PBEsol (partly with r2SCAN force constants) + T-matrix and Boltzmann transport predicts that sulfur on the carbon site in 4H-SiC (4H, hex. C site, net charge +2, 1E+20 defects/cc, 300 K, relaxation-time approx., excl. free-carrier scattering) (remark: the same calculation in r2SCAN missed its lab check on dopants that give free carriers; the defect's scattering is probably a little low) has a frequency up to which the spectral thermal conductivity integrates to 50% of κ_lat of 3.7 THz and a phonon MFP at 50% thermal conductivity accumulation of 1000 nm. PBEsol (partly with r2SCAN force constants) + T-matrix and Boltzmann transport gives an argon interstitial in diamond cubic Si (BTE-RTA at 300 K, neutral defect density of 1e20 cm^-3) (remark: the same calculation in r2SCAN missed its lab check) a frequency up to which the spectral thermal conductivity integrates to 50% of κ_lat of 1.5 THz and a phonon MFP at 50% thermal conductivity accumulation of 1900 nm.